Simulation summary

HISS predicts that CuCl3 (space group C2/m) (-3.6% axial strain in the [001] direction) has a net magnetic moment of 0.0 μB per atom.
DFT-LDA gives MnCaF6 (space group R-3) a net magnetic moment of 0.4 μB per atom.
HSE gives wolframite-type WNiO4 ((100) in-plane biaxial strain of -1.5%) (remark: not the ground state) a net magnetic moment of 0.3 μB per atom.
SOGGA predicts that AlMnO3 (space group R-3) (remark: not the ground state) has a net magnetic moment of 0.8 μB per atom.